Simulation summary

* Ga<sub>4</sub>BiSb<sub>3</sub> (I4mm): r²SCAN+D3(BJ) (remark: doubtful: it relaxed to a cell whose proportions differ from the given one's by over 8%) density of states N(E) averaged over approximately E<sub>F</sub> ± 0.2 eV 0.272 states/eV per atom, Hill shear modulus 9.49 GPa, Hill-averaged Young's modulus 25.88 GPa, single-crystal elastic constant C11 62.33 GPa, single-crystal elastic constant C12 31.50 GPa, single-crystal elastic constant C13 27.25 GPa
* TaIrAl (P-62m): HSE06 density of states N(E) averaged over approximately E<sub>F</sub> ± 0.2 eV 0.288 states/eV per atom
* alpha-VIr: rev-vdW-DF2 density of states N(E) averaged over approximately E<sub>F</sub> ± 0.2 eV 0.601 states/eV per atom, average electron speed at the Fermi level 2.984 10⁵ m/s
* CdZr<sub>3</sub>N (Pmmm), on the lattice of MgZr3N: HSE06 density of states N(E) averaged over approximately E<sub>F</sub> ± 0.2 eV 0.414 states/eV per atom
* BaPd<sub>2</sub>As<sub>2</sub> (P4/mmm): rev-vdW-DF2 density of states N(E) averaged over approximately E<sub>F</sub> ± 0.2 eV 0.557 states/eV per atom
* Nb<sub>2</sub>Mo<sub>4</sub>RhPt (Pmmm): rMS-RPBEl density of states N(E) averaged over approximately E<sub>F</sub> ± 0.2 eV 1.273 states/eV per atom
* Ir<sub>3</sub>Pb<sub>2</sub>Al (P4/mmm), on the lattice of Ir3Ga2Al: PBEsol density of states N(E) averaged over approximately E<sub>F</sub> ± 0.2 eV 0.764 states/eV per atom
* RbTcF<sub>6</sub> (Fm-3m), +3% biaxial strain in the (110) plane, other dimensions held: BEEF-vdW (remark: doubtful: the average over energy may be far from the value at the Fermi level itself, and can even change the other way) density of states N(E) averaged over approximately E<sub>F</sub> ± 0.2 eV 2.082 states/eV per atom
* SnSi<sub>4</sub> (R-3m), on the lattice of GeSi4: r2SCAN density of states N(E) averaged over approximately E<sub>F</sub> ± 0.2 eV 0.055 states/eV per atom
* MgZn<sub>2</sub>Al<sub>3</sub> (Cmmm), on the lattice of MgZn2Ga3: PBEsol density of states N(E) averaged over approximately E<sub>F</sub> ± 0.2 eV 0.354 states/eV per atom
* Ta<sub>2</sub>CoIr<sub>3</sub> (R-3m): PBEsol density of states N(E) averaged over approximately E<sub>F</sub> ± 0.2 eV 1.285 states/eV per atom, Hill shear modulus 138.1 GPa, Hill-averaged Young's modulus 361.1 GPa, single-crystal elastic constant C11 527.3 GPa, single-crystal elastic constant C12 240.3 GPa, single-crystal elastic constant C13 184.3 GPa
* CdAgBi (P6<sub>3</sub>mc), on the lattice of SrAgBi: PBEsol density of states N(E) averaged over approximately E<sub>F</sub> ± 0.2 eV 0.310 states/eV per atom
* CaZr<sub>2</sub>Ir<sub>2</sub> (I4/mmm), -3% biaxial strain in the (001) plane: rev-vdW-DF2 density of states N(E) averaged over approximately E<sub>F</sub> ± 0.2 eV 0.644 states/eV per atom, E<sub>strained</sub> − E<sub>unstrained</sub> 20.66 meV atom⁻¹, ⟨σ<sub>∥</sub>⟩ (tension positive) -5.203 GPa
* BaPdN (P4<sub>2</sub>/mmc): MS-B86bl density of states N(E) averaged over approximately E<sub>F</sub> ± 0.2 eV 0.411 states/eV per atom
* V<sub>4</sub>InGa (C2/m): HSE12s+SOC density of states N(E) averaged over approximately E<sub>F</sub> ± 0.2 eV 0.447 states/eV per atom
* Sr2Ir3Au (R-3m): LDA density of states N(E) averaged over approximately E<sub>F</sub> ± 0.2 eV 0.934 states/eV per atom
* HfSn2Se6 (R-3), +2.4% uniaxial strain along [11-20]: vdW-DF-cx density of states N(E) averaged over approximately E<sub>F</sub> ± 0.2 eV 0.143 states/eV per atom
* La<sub>2</sub>Ag<sub>2</sub>SiAl (P3m1): BEEF-vdW density of states N(E) averaged over approximately E<sub>F</sub> ± 0.2 eV 0.807 states/eV per atom
* Mn<sub>2</sub>InGa (P4/mmm), on the lattice of Ti2InGa: PBEsol density of states N(E) averaged over approximately E<sub>F</sub> ± 0.2 eV 0.698 states/eV per atom, average electron speed at the Fermi level 3.292 10⁵ m/s, spin polarization around the Fermi energy -19.34 %, highest spin moment of any atom 3.048 μ_B
* VMoSi (Ima2): r2SCAN density of states N(E) averaged over approximately E<sub>F</sub> ± 0.2 eV 0.831 states/eV per atom, unscreened plasma energy averaged over polarisation directions 3.709 eV, orientation-averaged ρλ product 11.99 10⁻¹⁶ Ω m²
* Sc<sub>3</sub>RhGa<sub>2</sub> (P4/mmm): MS2 density of states N(E) averaged over approximately E<sub>F</sub> ± 0.2 eV 0.457 states/eV per atom
* Y<sub>3</sub>Pt<sub>2</sub>Zn (P4/mmm): LDA density of states N(E) averaged over approximately E<sub>F</sub> ± 0.2 eV 0.617 states/eV per atom
* RuAl<sub>2</sub> (Fm-3m): r²SCAN+rVV10 density of states N(E) averaged over approximately E<sub>F</sub> ± 0.2 eV 0.394 states/eV per atom, average electron speed at the Fermi level 7.953 10⁵ m/s
* CuTaSn (P6<sub>3</sub>/mmc): SCAN density of states N(E) averaged over approximately E<sub>F</sub> ± 0.2 eV 0.778 states/eV per atom
* TaW<sub>2</sub>Ru<sub>2</sub> (I4/mmm): LDA (VWN) density of states N(E) averaged over approximately E<sub>F</sub> ± 0.2 eV 1.114 states/eV per atom
* TaRuCoAl (P4mm): MS-B86bl density of states N(E) averaged over approximately E<sub>F</sub> ± 0.2 eV 0.551 states/eV per atom, average electron speed at the Fermi level 3.110 10⁵ m/s
* Nb<sub>2</sub>MoZn (P4/mmm): BEEF-vdW density of states N(E) averaged over approximately E<sub>F</sub> ± 0.2 eV 0.530 states/eV per atom
* TiTa<sub>2</sub>N (P4/nmm): SCAN density of states N(E) averaged over approximately E<sub>F</sub> ± 0.2 eV 0.561 states/eV per atom
* TiNbCu<sub>3</sub>Al (Amm2): HSE06 density of states N(E) averaged over approximately E<sub>F</sub> ± 0.2 eV 0.397 states/eV per atom
* TiMnTe<sub>4</sub> (P-3m1), at 2 GPa: rVV10 density of states N(E) averaged over approximately E<sub>F</sub> ± 0.2 eV 0.600 states/eV per atom, spin polarization around the Fermi energy -21.84 %, highest spin moment of any atom 2.895 μ_B
* Zr<sub>6</sub>AuAg (Pm-3): MS1 density of states N(E) averaged over approximately E<sub>F</sub> ± 0.2 eV 1.123 states/eV per atom
* ZrNbAs (I4/mmm), -1.6% biaxial strain in the (001) plane: HSE06 density of states N(E) averaged over approximately E<sub>F</sub> ± 0.2 eV 0.483 states/eV per atom, ⟨σ<sub>∥</sub>⟩ (tension positive) -4.827 GPa